At the hybrid DFT (HSE06) level, neutral antisite Al on the Ga sublattice (AlGa) (site 2 of 2) in orthorhombic GaAlP₂ (space group Pmm2) (pure-element reservoirs, 48-atom supercell) shows an energy of formation of -0.42 eV.

At the rVV10 level, a sheet of ScAgP2Se6 (space group P-31c) (2 layers) shows an ionization potential (IP) of 5.77 eV.

At the HISS level, a neutral P-on-Hf antisite in HfZr3P4 (space group Pm-3m) (32-atom cell) shows a D(E) averaged from about 0.4 eV below to about 0.4 eV above E_F of 0.350 states/eV per atom.

At the BEEF-vdW level, orthorhombic BaScAuTe₃ (space group Cmcm) (remark: doubtful: it includes the strain energy of another functional's geometry) shows a formation energy per atom of -1.09 eV per atom.